crystal, symmetry, theory, calculated widest DOS gap near the Fermi level E_F [eV], calculated HOMO-LUMO gap [eV], experiment
ordered Ga0.25Al0.75As, P3m1, HISS, 2.210, 2.210, "Ga0.25Al0.75As (alloy, F-43m): band gap = 2.0 eV (300 K, indirect, Schottky barrier photoresponse)"